## orthorhombic TaRhP [Pnma], (0 0 1) surface, terminated by Ta over P
r2SCAN results
work function: 4.36 eV

## α-Po, (1 1 0) surface, terminated by Po over Po
r2SCAN+rVV10 results
work function: 4.58 eV

## 1T-PdTe2, (01-11) surface, terminated by Te over Pd
r2SCAN+rVV10 results
work function: 4.63 eV

## TiP-type ZrAs, (10-11) surface, terminated by Zr over As
r2SCAN results
work function: 3.19 eV

## hexagonal BaGe3 [P6_3/mmc], (10-11) surface, terminated by 2 Ge over Ba
r2SCAN results
work function: 3.57 eV

## tetragonal Ba2TmCu3O6 [P4/mmm], (1 0 2) surface, terminated by O (out of CuO) over Tm
r2SCAN results
work function: 4.38 eV

## NdNiC2 [Amm2], (111) surface, ending in Ni over Nd
r2SCAN results
work function: 2.87 eV

## tetragonal LaMnCoGe2 [I-4m2], (1 0 3) surface, terminated by a half layer of Mn over Ge
r2SCAN results
work function: 3.67 eV

## orthorhombic CaBi2 [Cmcm], (1 1 0) surface, terminated by Ca over Bi
r2SCAN+rVV10 results
work function: 2.94 eV

## orthorhombic Ti2VAl3 [Cmmm], (0 0 1) surface, terminated by 3 Al over Ti2V
r2SCAN results
work function: 4.11 eV

## monoclinic Y5BiTe5 [C2/m], (0 0 1) surface, terminated by Te over YTe
r2SCAN+rVV10 results
work function: 4.71 eV

## rhombohedral Ba2Ta15O32 [R-3], (01-12) surface, terminated by 2 O over O
r2SCAN results
work function: 4.05 eV